Computed values

According to rev-vdW-DF2, SiH4 adsorbed on Ru(0001) precovered with 7.9 O per nm² (1.02 nm² cell) (remark: it may split as it lands) has a shortest interfacial Si–Ru bond, adsorbate Si to surface Ru of 2.38 Å, a shortest interfacial H–Ru bond, adsorbate H to surface Ru of 1.68 Å and a longest Si-H bond length in the adsorbate of 1.85 Å.